Calculated properties

Formula; Symmetry; Case; Functional; Remark; Result
cobalt zinc germanide (Co2Zn2Ge); P-3m1, trigonal; -; r2SCAN; -; ΔHf 0.03 eV per atom
YNiRh; P-6m2; -; r2SCAN; without LO-TO splitting; highest Γ-point phonon frequency 300 1/cm
magnesium mercury oxide (Mg4HgO5); I4/m, tetragonal; -; PBEsol; -; "n∞ (orientational average) 2.154; birefringence (ne − no) 0.238"
BaCdBiH; P3m1; on the lattice of BaMgBiH; DD-RSH-CAM; -; calculated Eg (direct) 0.984 eV
TiSi2C3; P63mc; +1% uniaxial strain along [0001]; r2SCAN; -; volume 11.3 Å^3/atom
Hf-Ir compound HfIr3; Pm-3m, cubic; +2.25% shear strain between [001] and [110]; HSE06; -; calculated band gap Eg 0.00 eV
Ti-Rh-Pt compound Ti3RhPt2; P4/mmm, tetragonal; -; r2SCAN; -; volume 15.1 Å^3/atom
AgCu2PSe4; I-42m; -; WC; doubtful: the gap is so narrow that the bands may be crossed or inverted; calculated Eg (direct) 0.041 eV